Calculated properties

compound & system & method & remark & stable charge state at the a-La$_{2}$O$_{3}$ VBM [e] & q(E$_{F}$ = E$_{CBM}$), a-La$_{2}$O$_{3}$ [e] \\
\hline
O-vacancy defect near the interface of an amorphous La$_{2}$O$_{3}$ film on amorphous SiO$_{2}$ & 0.5 Å into the amorphous La2O3 from interface 1 & TASK & one site in one model; shallow levels aren't counted; a nearby site is lower; a lower state of another sort isn't counted; a lower structure may be missing & 2 & 0.00 \\